DFT results

1. SiO2/4H-SiC structure (polar faces) after nitridation, Si atom (bonded to 4 C at 1.86 to 1.95 Å; 2.5 Å from the defect's centre; 0.7 Å into the 4H-SiC from the interface at the Si face (0001) of 4H-SiC) at interstitial H (charge 0; spin moment 1 μB; 1.1 Å into the amorphous SiO2 from the interface at the Si face (0001) of 4H-SiC) in a stack: PBEsol ΔSCF on HSE06 geometries (remark: atoms' shifts narrowly missed their lab check; one small model of the interface; the mean of any spin-split line; the frozen core made Si's shifts 12% too large in test molecules) core-level Si 2p binding-energy shift (relative to the same atom without the defect) -0.07 eV